unpassivated Ge(100) p(2×2) surface with buckled dimers, reaction SiH2Cl2 → SiH2Cl* + Cl* (dissociative adsorption), 1.28 nm² supercell by HSE06-D3(BJ)//r2SCAN+rVV10 (remark: not checked against measurements) => precursor-state adsorption energy before reaction (negative = bound) -0.60 eV, E(product) − E(separated reactants) -1.53 eV, product energy referenced to the separated reactants, at the energetically preferred site found -1.72 eV
reactant complex of the gas-phase protolysis MoH2Cp2 + CH3CH2OH → MoH(CH3CH2O)Cp2 + H2, singlet state by r2SCAN-D4//ωB97X-D3(BJ) (remark: not checked against measurements) => 298 K enthalpy referenced to the isolated reactants -29.8 kJ/mol
SiO2(101) (α-cristobalite, 4.9 Cl/nm²), etch step (*O)2SiCl2 + HCl(g) + H2O(g) → (*O)SiCl3 + *OH + H2O(g) (HCl breaking the Si-O back bond, with H2O as the proton's relay; once the site has reacted with 1 HCl), cell area 1.63 nm² by HSE06-D3(BJ)//r2SCAN+rVV10 with a ωB97M-V cluster correction (remark: not checked against measurements) => pre-reaction coadsorption energy of the two molecules (negative values indicate binding) -0.55 eV, E(separated products) − E(separated reactants) 0.84 eV, ΔE (separated reactants → adsorbed products) 0.33 eV
h-BN [P63/mmc], Si on B's site next to a vacancy of N, at the measured lattice, charge +1, spin 1/2, about C2 symmetry, nucleus: B with 2 N at 1.41 to 1.42 Å, with the most spin, mean of 2 alike by PBEsol on HSE06 geometries => isotropic hyperfine parameter a for ¹¹B 163 MHz, b(¹¹B) (A∥ = a + 2b) 16.8 MHz, Voronoi spin population of the atom 0.276 electrons
hexagonal molybdenum phosphide (MoP) [P-6m2, no. 187], Cl bound to the P vacancy, Cl coordination: 6 Mo + 2 P, vacancy E_f included, Cl ref.: HCl with H2 evolved, P ref.: pure element by RPBE on rescaled r2SCAN geometries (remark: not checked against measurements) => solution energy E_sol excluding zero-point energy 4.36 eV, energy of solution corrected for zero-point vibrations using r2SCAN frequencies 4.36 eV
HCO adsorbed on Rh(211) precovered with 1.7 acac per nm², 1.78 nm² cell, acac: acetylacetonate by rev-vdW-DF2 => Bader net charge Q_ads -0.27 e, work function shift upon adsorption -0.01 eV, highest harmonic vibrational frequency of the adsorbate 2828 1/cm
AlSb (F-43m) with Be on 3.12% of the Al sites (5.4×10²⁰ cm⁻³), periodic array of neutral dopants, at the undoped r2SCAN+rVV10 lattice, no spin-orbit coupling by r2SCAN (remark: not checked against measurements) => Fermi velocity relative to that of the undoped band, corrected for supercell zone folding 1, Bloch spectral weight of the unfolded band at the Fermi level EF 98 %, site-projected band weight on Be (Fermi surface) 0.8 %, site-projected band weight at the Fermi surface (replaced atom, before doping) 0.4 %
alpha-gallium nitride, platinum interstitial (Pt_i), charge +3, spin 1/2, about C1 symmetry, nucleus: N with 4 Ga at 1.96 to 2.03 Å and 1 Pt at 2.39 Å, 2.39 Å from the atom with the most spin by r2SCAN on HSE06 geometries (remark: this charge is never the stable one; the sign means little, as η is near 1) => ¹⁴N quadrupole coupling constant e²qQ/h 1.25 MHz
SnF4 (001), ligand transfer F* + Hhfac → hfac* + HF, which hands hfac to a top Sn atom (originally bonded to 6 F), 1.65 nm² supercell by r2SCAN+rVV10 => O-Sn separation at the saddle point (bond formed in the reaction) 1.97 Å, H-F separation at the saddle point (bond formed in the reaction) 1.01 Å, H-O separation at the saddle point (bond broken in the reaction) 1.38 Å, F-Sn separation at the saddle point (bond broken in the reaction) 2.86 Å, minimum possible magnitude of the TS imaginary frequency 22 1/cm
reaction Ni(iPr-amd)2* → Ni(iPr-amd)* + iPr-amd* on Ni/Si-terminated NiSi(111) precovered with 3.9 I per nm², 1.54 nm² cell, iPr-amd: N,N'-diisopropylacetamidinate by harmonic transition-state theory on optB88-vdW//rev-vdW-DF2 (remark: the same calculation in rev-vdW-DF2 missed its lab check on clean surfaces' barriers; the surface itself rearranges; the layer rearranges into a higher form than its reference, and a lower one may exist; close to its periodic image, so may depend on the cell's size; the path may rise further; a lower path may have been missed; getting through the layer probably has a higher barrier; only an estimate, as no saddle converged; may be too fast, as any rise to the separated fragments isn't counted) => log10 k_fwd (s⁻¹) at 200 °C 2.4, log10 k_fwd (s⁻¹) at 300 °C 3.2, log10 k_fwd (s⁻¹) at 400 °C 3.7, log₁₀ of the reaction probability per gas-surface collision at 300 °C, without blocking by the layer -1.0
Si3N4/Al0.25Ga0.75N stack with interfaces on the polar Al0.25Ga0.75N faces, Si atom (bonded to 4 N at 1.71 to 1.87 Å; 1.9 Å from the defect's centre; 1.2 Å into the amorphous Si3N4 from the interface at the N face (000-1) of Al0.25Ga0.75N) at an N dangling bond (backed by two Ga and one Al) (charge -1; 0.7 Å into the Al0.25Ga0.75N from the interface at the N face (000-1) of Al0.25Ga0.75N) in a stack by PBEsol ΔSCF on HSE06 geometries (remark: atoms' shifts narrowly missed their lab check; one small model of the interface; the defect has rebonded away from its first site; the frozen core made Si's shifts 12% too large in test molecules) => Si 2p chemical shift from the average binding energy in the bulk-like region of the amorphous Si3N4 in the absence of the defect -0.53 eV, initial-state term of the Si 2p XPS chemical shift, measured from the mean peak position within the amorphous Si3N4 layer of the model without the defect -0.45 eV, ΔBE(Si 2p), final-state component, w.r.t. avg. BE inside defect-free a-Si3N4 -0.08 eV
antipolar orthorhombic (Pbca) ZrO2 with Al on 6.25% of the cation sites and Ta on 6.25% of the cation sites, clamped to the polar phase's (001) plane at 0% biaxial strain, in its own lowest orientation, one quasi-random Zr28Al2Ta2O64 cell by r2SCAN+rVV10 (remark: not checked against measurements) => shortest edge length of the pseudo-cubic unit cell 4.988 Å, intermediate-length cell edge in the pseudocubic setting 5.019 Å, longest pseudocubic lattice constant 5.273 Å
clean Ta(110) surface, Si atom (in C3H9Si; bonded to 3 C, and to 3 Ta of the surface) of reacted SiMe3Cl (split into C3H9Si (on Ta) and Cl (on Ta)), adsorbed at an areal density of 0.81/nm² by r2SCAN+rVV10 (remark: other products may be lower) => shortest Si–C bond length 1.89 Å, maximum Si–C bond length 1.93 Å, d_min(Si_ads–Ta_surf) 2.74 Å, longest Si–Ta(surf) bond length 2.79 Å, height above the topmost non-hydrogen atom of the adsorbate-free surface 2.3 Å
HZO (HfZrO4) [Pc, no. 7], tungsten substitutional on hafnium (W_Hf), polar orthorhombic phase, Hf and Zr in alternate (001) planes, charge -2, spin 1, about C1 symmetry, nucleus: Zr with 7 O at 2.06 to 2.33 Å and 1 W at 2.87 Å, 2.87 Å from the atom with the most spin by PBEsol on HSE06 geometries (remark: not checked against measurements; this charge is never the stable one) => e²qQ/h (⁹¹Zr) 27.3 MHz
gaseous CoCp(PMe3)⁺, quartet, cation of: (cyclopentadienyl)(trimethylphosphine)cobalt by B2GP-PLYP-D3(BJ)//ωB97X-D3(BJ) (remark: the doublet is spin-contaminated, so the true gap may differ much) => electronic energy difference E(doublet) − E(quartet) 0.59 eV
bare Au(111) surface, ordered monolayer of the sulfonic acid C6H6O3S (R-SO3H → RSO3* + ½ H2, R = phenyl) by rev-vdW-DF2 (remark: this kind of calculation missed its lab check; without the herringbone reconstruction) => coverage Γ of lowest E per molecule (tested at 3.43, 3.92 and 4.58) 4.58 molecules/nm²
Rh in place of one Si atom 0.6 Å below the Co/Si-terminated CoSi(100) surface by RPBE on rescaled rev-vdW-DF2 geometries (remark: the same calculation in rev-vdW-DF2 missed its lab check on pure metals) => segregation energy E_seg with respect to the same type of site at a depth of 4.4 Å (negative if this site is favoured) -0.54 eV
4H-SiC(0001) slab whose top-layer Si atoms are each capped with a single H, etch step (*C)3Si• + C2F6(g) → (*C)3SiF + CF3(CF2)(g) (the dangling bond taking F from C2F6), cell area 0.98 nm² by r2SCAN+rVV10 (remark: on the hexagonally stacked one of this polytype's two terraces) => ZPE correction to the activation energy from the adsorbed state -0.06 eV, zero-point energy difference, transition state minus isolated reactants -0.05 eV, zero-point vibrational energy (ZPVE) correction to the pre-reaction adsorption energy 0.01 eV, zero-point energy correction to the reaction energy from separated reactants to separated products -0.03 eV
a-In2O3, In atom (bonded to 6 O; 2.62 Å from the defect) at an O vacancy with one H 2.1 Å away (charge -1; as H on metal; the missing O was bonded to 3 In; the metals nearest to the vacant site are In at 1.6 Å, In at 1.8 Å, In at 2.1 Å, In at 3.6 Å and In at 3.8 Å) by LAK on r2SCAN geometries (remark: such values missed their lab check, which had only other elements; a learned potential made the glass; it may ionize in a larger cell; metals trap two of the electrons, and in HSE06 such forms are almost never as stable as charge +1) => nuclear quadrupole interaction constant C_Q(¹¹⁵In) -271 MHz
first transition state for Si-N bond cleavage in the silicon nitride cluster model SiF3-NHSiF3 by HF in water, 3 further explicit waters, etchant at 1 mol/L, associative path; at this point: Si-F forms and 2 H transfers by ωB97M-V/SMD//B3LYP-D4 => Wiberg bond index of the Si–N bond to the leaving group 0.79, central Si atomic charge (IAO) 2.07 e, intrinsic atomic orbital (IAO) charge of the departing nitrogen -1.24 e, bond order (Wiberg) of the nascent Si–F bond 0.13
amorphous In-Ga-O with In:Ga = 2:1, O atom (bonded to 3 In; to 4 In without the defect; 2.52 Å from the defect) at interstitial H (charge -1; as H on metal; nearest metals In at 1.8 Å, In at 1.9 Å, In at 2.9 Å, In at 3.0 Å and Ga at 3.7 Å) by HSE06 on r2SCAN geometries (remark: such values missed their lab check; a learned potential made the glass; usually not the lowest form at this charge) => C_Q(¹⁷O) 3.15 MHz
Ni(CO)4 adsorbed on Ni-terminated δ-Ni2Si(100) (axes b < a < c) precovered with 3.8 CO per nm², 1.05 nm² cell by rev-vdW-DF2 (remark: this method missed its lab check on clean surfaces; the layer rearranges into a higher form than its reference, and a lower one may exist; it may split as it lands; an adsorbed state may be short-lived) => change in adsorption energy relative to the clean surface (positive = weaker binding) 0.34 eV
single Nb adatom on the Os(0001) surface by RPBE (remark: the same calculation in r2SCAN+rVV10 missed its lab check on metal adatoms) => adatom binding energy relative to the free atom (negative = bound) -6.574 eV
2H-molybdenum disulfide [P6_3/mmc, no. 194], titanium substitutional on molybdenum (Ti_Mo) by DD-RSH-CAM (remark: less sure for a partly filled d or f shell; this method missed its lab check) => charge-state transition level (2-/-) under the CBM 0.55 eV
transition state of the gas-phase oxidative addition Ir(EtCp)(CO) + HCl → IrH(EtCp)Cl(CO), triplet PES by ωB97X-D3(BJ) => breaking Cl–H bond length 1.95 Å, Mayer bond order (MBO) of the Cl–H bond being broken 0.21, interatomic distance R(Ir-Cl) of the incipient bond 2.89 Å, Mayer bond index for the forming Ir-Cl bond 0.37, interatomic distance R(Ir-H) of the incipient bond 1.63 Å, Mayer bond index for the forming Ir-H bond 0.72
H-saturated Si0.5Ge0.5(100)-(2×1) with one H per dimerized surface atom, band of the C-C stretch of CH3 bonded to C (mixed with the rock of CH3 bonded to C; the higher in wavenumber of 2 such; 3 modes per cell) at the reacting site after the step Si-H* + Hf(NEtMe)4 → Si-Hf(NEtMe)3* + HNEtMe, 1.2 nm² surface cell by PBEsol (remark: not checked against measurements; one random arrangement of the alloy; the product may have lower forms; rough, from few k-points) => integrated IR absorption intensity per cell, summed over both in-plane polarisations 10 km/mol
amorphous Al2O3 on β-Ga2O3(-201), O atom (bonded to 4 Ga at 1.93 to 2.07 Å; 4.6 Å from the defect's centre; 1.6 Å into the β-Ga2O3 from the interface) at an O vacancy (charge +2; 6.0 Å into the β-Ga2O3 from the interface) in a stack by PBEsol ΔSCF on HSE06 geometries (remark: atoms' shifts narrowly missed their lab check; one small model of the interface; the glass has partly ordered) => EB(O 1s, with defect) − EB(O 1s, same atom without defect) 0.96 eV, initial-state term of ΔEB(O 1s) relative to the same atom in the defect-free model 1.00 eV, final-state relaxation contribution to the O 1s BE shift vs. the same atom with no defect -0.04 eV
amorphous In-Zn-O with In:Zn = 1:1, O atom (bonded to 2 In and 2 Zn at 1.98 to 2.23 Å), melt-quench model no. 5, without defects by HSE06 on r2SCAN geometries (remark: such values missed their lab check; a learned potential made the glass) => C_Q(¹⁷O) -2.31 MHz
hexagonal vanadium aluminum carbide (V2AlC) [P6_3/mmc, no. 194], Pd_i diffusion by r2SCAN => Pd magnetic moment at the saddle point 0 μB, saddle-point relaxation volume 17.9 Å3, closest Pd-Al contact in the saddle-point configuration 2.20 Å, closest Pd-V contact in the saddle-point configuration 2.48 Å
gaseous Si(OtBu)2, name: bis(tert-butoxo)silicon by G0W0@ωB97X-D3(BJ)//ωB97X-D3(BJ) => negative of the energy of occupied level 7 relative to vacuum, counted from the highest, degenerate levels grouped 13.2 eV, negative of the energy of occupied level 8 relative to vacuum, counted from the highest, degenerate levels grouped 13.5 eV, negative of the energy of occupied level 9 relative to vacuum, counted from the highest, degenerate levels grouped 14.0 eV, negative of the energy of occupied level 10 relative to vacuum, counted from the highest, degenerate levels grouped 14.3 eV, negative of the energy of occupied level 11 relative to vacuum, counted from the highest, degenerate levels grouped 14.6 eV, negative of the energy of occupied level 12 relative to vacuum, counted from the highest, degenerate levels grouped 15.5 eV
amorphous Ga-Zn-O with Ga:Zn = 1:5, O atom (neighbours Zn at 1.95 Å (which has 3 O), Zn at 1.97 Å (4 O), Zn at 2.05 Å (4 O), Zn at 2.10 Å (4 O); 2.95 Å from the defect) at an O vacancy holding one H (charge +1; as H on metal; the missing O was bonded to 2 Ga and 1 Zn; nearest metals Ga at 1.9 Å, Ga at 2.0 Å, Zn at 2.6 Å, Zn at 3.0 Å and Zn at 3.4 Å) by r2SCAN (remark: such values missed their lab check; a learned potential made the glass) => C_Q(¹⁷O) -2.96 MHz, electric field gradient asymmetry parameter 0.76
cubic copper (Cu) [Fm-3m, no. 225], solute element Pd at the (100)-oriented free surface, Pd terrace adatom, non-reconstructed (9 -1 1) slab, steps ∥ [011], 11.4 Å terraces, 7.6 Å of step per adatom by PBEsol => vertical distance above the unrelaxed terrace plane 1.63 Å, shortest palladium-copper distance 2.46 Å